Computed values

Ge2Bi3SbTe8 (Pm) was studied in DFT (LDA), where its computed lowest direct bandgap equals 0.381 eV.